Computed values

When Pb3S2Se (Immm) is calculated with SG4 (remark: doubtful: it includes the strain energy of another functional's geometry), the formation energy is -0.49 eV per atom. We ran GGA-PBEsol on the (10-11) Pd3S2 surface (R32) (8.7 Å thick film) and found that its density of electronic states g(E) within roughly 0.2 eV on either side of the Fermi level is 0.428 states/eV per atom.